Computed values

GLLB-SC predicts that In2GaP3 (P3m1, No. 156) (+1% biaxial strain parallel to (0001)) has a m_h* (harmonic average over directions) of 0.202 m0.
PBE predicts that GeSi5 (Pmma, No. 51) (-0.8% strain applied along the [010] axis) has a m_h* (harmonic average over directions) of 0.200 m0, a strain energy of 0.636 meV per atom and an applied uniaxial stress (σ > 0 for tension) of -1.239 GPa.
PBE gives ordered Mg0.75Cd0.125Zn0.125O (P4/mmm, No. 123) a m_h* (harmonic average over directions) of 0.643 m0.
PBE predicts that LuCuSSe (I41md, No. 109) has a m_h* (harmonic average over directions) of 0.716 m0.
LDA predicts that Ge2SSe (P21/m) (+1.5% uniaxial strain along [010]) has a m_h* (harmonic average over directions) of 0.326 m0, a strain energy of 0.978 meV per atom and an applied uniaxial stress (σ > 0 for tension) of 1.104 GPa.
r2SCAN+rVV10 gives K2SbNbO6 (Pm, No. 6) (+1.5% [100]/[010] shear strain) a m_h* (harmonic average over directions) of 1.260 m0.
MS2 predicts that normal spinel cobalt gallate (with the lattice vectors of MnGa2O4) has a m_h* (harmonic average over directions) of 3.070 m0 and a maximum spin magnetic moment on a single atom of 2.529 Bohr magnetons.
PBEsol gives ordered ZnS0.5Se0.5 (P3m1, No. 156) (+2% biaxial strain parallel to (0001)) a m_h* (harmonic average over directions) of 0.325 m0, a strain energy of 6.774 meV per atom and a mean in-plane stress σ_∥ (positive = tensile) of 2.673 GPa.
rev-vdW-DF2 gives ordered MoSe0.75Te1.25 (Pm, No. 6) (remark: doubtful) a m_h* (harmonic average over directions) of 1.446 m0.
optB88-vdW gives ordered Sr0.5Ca0.5PbO3 (I-42m, No. 121) (with the lattice vectors of SrCaSn2O6) a m_h* (harmonic average over directions) of 0.651 m0.
PBE gives Pb2ScTaO6 (P4/mmm) (remark: doubtful) a m_h* (harmonic average over directions) of 0.516 m0.
PBEsol predicts that beta-quartz silicon dioxide (ε = -4.5% along [1-100], all other strain components zero) (remark: doubtful) has a m_h* (harmonic average over directions) of 2.422 m0.